Compound & Symmetry & Case & Method & Remark & Result \\
\hline
ordered Sn0.25Si0.25Ge0.5 & P3m1, No. 156 & ε_biax = -1.6% in the (0001) plane & PET-OMat-S (machine-learned potential) & - & energy relative to the unstrained cell 5.125 meV/atom; mean in-plane stress, positive in tension -2.029 GPa \\
ordered AlP0.5As0.5 & P-4m2, No. 115 & under uniaxial strain of -1% in the [110] direction & GGA-PBEsol & - & energy relative to the unstrained cell 0.534 meV/atom; uniaxial stress, positive in tension -0.751 GPa \\
ordered Mo0.5W0.5S2 & - & sheet, in-plane uniaxial ε = +4.5%, ⊥ shortest lattice translation & Stillinger-Weber (force field) & - & energy relative to the unstrained cell 18.45 meV/atom; uniaxial stress, positive in tension 4.546 N/m \\
ZnSc2O4 spinel & - & ε_biax = -1% in the (001) plane & r²SCAN+D3(BJ) & - & energy relative to the unstrained cell 1.855 meV/atom; mean in-plane stress, positive in tension -2.550 GPa \\
In4AlGa3N7P & Pm & +3% biaxial strain in the (001) plane & PET-MAD-S 1.6 (machine-learned potential) & - & energy relative to the unstrained cell 18.03 meV/atom; mean in-plane stress, positive in tension 6.615 GPa \\
Co3NiSi8 & Cmmm, No. 65 & ε_biax = -0.5% in the (001) plane & GFN1-xTB (tight binding) & - & energy relative to the unstrained cell 0.346 meV/atom; mean in-plane stress, positive in tension -0.907 GPa \\
ZrTi3O8 & P1 & +0.5% biaxial strain in the (001) plane & rigid-ion Morse (force field) & doubtful & energy relative to the unstrained cell 0.454 meV/atom; mean in-plane stress, positive in tension 1.242 GPa \\
ordered Cd0.25Zn0.75Se0.5Te0.5 & Pm, No. 6 & ε_biax = -1.2% in the (001) plane & SevenNet-0 (machine-learned potential) & - & energy relative to the unstrained cell 1.743 meV/atom; mean in-plane stress, positive in tension -0.831 GPa \\
ordered Ga0.875Al0.125P0.375As0.625 & Cm, No. 8 & under uniaxial strain of +3% in the [001] direction & GFN1-xTB (tight binding) & - & energy relative to the unstrained cell 5.520 meV/atom; uniaxial stress, positive in tension 2.558 GPa \\
InScO3 & C2/m & +3% biaxial strain in the (010) plane, other dimensions held & PET-OMAD-S (machine-learned potential) & - & energy relative to the unstrained cell 22.91 meV/atom; mean in-plane stress, positive in tension 9.174 GPa \\
Ba2ZrTe4 & I4/mmm, No. 139 & ε_biax = -2.4% in the (001) plane & PET-OMat-S (machine-learned potential) & - & energy relative to the unstrained cell 9.876 meV/atom; mean in-plane stress, positive in tension -1.794 GPa \\
ordered Cd0.25Mg0.5Zn0.25Te & P-42m, No. 111 & ε = +2% along [100], all other strain components zero & CHGNet 0.3.0+D3(BJ) (machine-learned potential) & - & energy relative to the unstrained cell 1.852 meV/atom; uniaxial stress, positive in tension 0.918 GPa \\
β-SiC & - & ε_biax = -0.5% in the (001) plane & PET-OMat-S (machine-learned potential) & - & energy relative to the unstrained cell 0.717 meV/atom; mean in-plane stress, positive in tension -2.191 GPa \\
TaW2N3 & P-6m2 & -2% biaxial strain in the (0001) plane & PET-OMAD-S (machine-learned potential) & - & energy relative to the unstrained cell 14.82 meV/atom; mean in-plane stress, positive in tension -12.09 GPa \\
NaLiTaNbO6 & R3 & +1.2% uniaxial strain along [0001] & MACE-MPA-0+D3(BJ) (machine-learned potential) & - & energy relative to the unstrained cell 0.563 meV/atom; uniaxial stress, positive in tension 1.216 GPa \\
In3PAs2 & P3m1 & +3% biaxial strain in the (0001) plane, other dimensions held & GGA-PBE & - & energy relative to the unstrained cell 17.56 meV/atom; mean in-plane stress, positive in tension 3.321 GPa \\
ordered Sb2Se0.5Te2.5 & C2/m, No. 12 & ε = -1.5% along [100], all other strain components zero & PET-OMAD-S (machine-learned potential) & - & energy relative to the unstrained cell 0.989 meV/atom; uniaxial stress, positive in tension -0.719 GPa \\
ordered In0.5Ga0.5Se & - & sheet, in-plane strain: +2.4%, biaxial & GGA-PBE & - & energy relative to the unstrained cell 8.252 meV/atom; mean in-plane stress, positive in tension 1.554 N/m \\
cubic Cs3Sb & Fm-3m, No. 225 & ε = +2.4% along [110], all other strain components zero & PET-OMAD-S (machine-learned potential) & - & energy relative to the unstrained cell 0.888 meV/atom; uniaxial stress, positive in tension 0.350 GPa \\
RbZn4As3 & P4/mmm, No. 123 & ε = +1.6% along [110], all other strain components zero & CHGNet 0.3.0+D3(BJ) (machine-learned potential) & - & energy relative to the unstrained cell 0.835 meV/atom; uniaxial stress, positive in tension 0.694 GPa \\
ordered W0.5Mo0.5N & P63/mmc, No. 194 & ε = +3% along [1-100], all other strain components zero & GGA-PBEsol & doubtful & energy relative to the unstrained cell 15.99 meV/atom \\
ordered Cd0.5Hg0.25Zn0.25Se & Cm, No. 8 & (001) biaxial strain, ε∥ = +2%, ε⊥ = 0 & PET-OMat-S (machine-learned potential) & - & energy relative to the unstrained cell 6.979 meV/atom; mean in-plane stress, positive in tension 1.875 GPa \\
TiSiO4 & Cmmm, No. 65 & ε_biax = +0.5% in the (001) plane & rigid-ion Morse (force field) & - & energy relative to the unstrained cell 0.636 meV/atom; mean in-plane stress, positive in tension 2.141 GPa \\
W2MoS4Se2 & - & sheet, +2% biaxial strain in its plane & Stillinger-Weber (force field) & - & energy relative to the unstrained cell 10.13 meV/atom; mean in-plane stress, positive in tension 2.647 N/m \\
ordered Ga0.5In1.5O3 & Cm, No. 8 & ε_biax = +2.4% in the (001) plane & GGA-PBE & - & energy relative to the unstrained cell 5.554 meV/atom; mean in-plane stress, positive in tension 2.940 GPa \\
W2MoO9 & P-3m1, No. 164 & ε_biax = +2% in the (0001) plane & PET-OMat-S (machine-learned potential) & - & energy relative to the unstrained cell 10.07 meV/atom; mean in-plane stress, positive in tension 5.507 GPa \\
IrAl5 & R-3c & -0.8% biaxial strain in the (0001) plane & PET-OMat-S (machine-learned potential) & - & energy relative to the unstrained cell 1.198 meV/atom; mean in-plane stress, positive in tension -1.568 GPa \\
Rb2FBr & P4/mbm, No. 127 & under uniaxial strain of +0.5% in the [100] direction & r2SCAN meta-GGA & - & energy relative to the unstrained cell 0.063 meV/atom; uniaxial stress, positive in tension 0.135 GPa \\
Mg4MnO5 & R-3m & -1.6% uniaxial strain along [0001] & rigid-ion Morse (force field) & - & energy relative to the unstrained cell 1.933 meV/atom; uniaxial stress, positive in tension -3.888 GPa \\
Nb4VN5 & P-6m2 & +1% biaxial strain in the (0001) plane & PET-OMat-S (machine-learned potential) & - & energy relative to the unstrained cell 4.405 meV/atom; mean in-plane stress, positive in tension 6.522 GPa \\
α-GeTe & R3m, No. 160 & ε_biax = +0.75% in the (0001) plane & PET-OMat-S (machine-learned potential) & - & energy relative to the unstrained cell 0.611 meV/atom; mean in-plane stress, positive in tension 0.484 GPa \\
Hf2CN & R-3m, No. 166 & (0001) biaxial strain, ε∥ = -3%, ε⊥ = 0 & PET-MAD-S 1.6 (machine-learned potential) & - & energy relative to the unstrained cell 38.86 meV/atom; mean in-plane stress, positive in tension -18.45 GPa \\